First-principles data

With HISS+SOC, we obtain for a (100)-oriented surface of triclinic Pb₇S₂Se₂Te₃ in P1̄, triclinic (8.9 Å film) (remark: doubtful: it includes the strain energy of another functional's geometry) a surface energy σ of 0.28 J/m^2. Calculations on a neutral vanadium antisite on the Mo site in trigonal V₅Mo in P3̄m1, trigonal (36-atom cell, V-rich) with HSE06 (remark: doubtful: it includes the strain energy of another functional's geometry) yield an energy of formation of 0.02 eV. Calculations on a neutral N vacancy (site 3 of 6) in trigonal ScIn₃Ga₂N₆ in P3m1, trigonal (36-atom cell, from the pure elements) with HSE06 (remark: doubtful: it includes the strain energy of another functional's geometry) yield an energy of formation of 2.01 eV. With PET-MAD-S 1.6 (machine-learned potential), we obtain for Al incorporated on the Mg sublattice (site 2 of 2) in tetragonal ordered Ba₂.₅Ca₀.₅Mg₂ in P4/mmm, tetragonal (1 in 16) a ΔE_sub of -0.17 eV. With r2SCAN, we obtain for a (010)-oriented surface of orthorhombic ordered Si₀.₅Ge₀.₂₅Sn₀.₂₅ in Fmm2, orthorhombic (4.8 Å film, hydrogen-capped) a calculated band gap of 1.19 eV. Calculations on Zr incorporated on the Sn sublattice in NiAs-type IrSn (12.5% Zr) with r²SCAN-L yield an electronic density of states near the Fermi level (within about 0.4 eV) of 0.470 states/eV per atom. Calculations on trigonal Zr₇TaAu₂C₄As₂ in P3m1, trigonal (middle pair) with HISS (remark: doubtful: it includes the strain energy of another functional's geometry) yield an E_int of the pair (< 0 for attraction) of 0.025 eV. Calculations on trigonal Au₃In₅Sn in P3m1, trigonal with MGGAC yield an electronic density of states near the Fermi level (within about 0.4 eV) of 0.336 states/eV per atom. Calculations on a (010)-oriented surface of triclinic Y₆CoBr₁₀ in P1̄, triclinic (8.0 Å film) with HISS (remark: doubtful: it includes the strain energy of another functional's geometry) yield a surface energy σ of 0.08 J/m^2. With HSE06, we obtain for a neutral O interstitial in tetragonal AlZrTaO₆ in P4₂nm, tetragonal (36-atom cell) a calculated width of the largest electronic gap close to EF of 4.797 eV and a calculated HOMO-LUMO gap of 4.797 eV. Calculations on tetragonal CaFePN in P4/nmm, tetragonal with r2SCAN yield a volume of 13.3 Å³ per atom. Calculations on Mo substituting for Ta in wolframite-type ScTaO4 in P2/c (1 in 4) with BEEF-vdW yield a cell spin magnetic moment of 1 Bohr magnetons and a largest local spin magnetic moment μ_spin of 0.781 Bohr magnetons.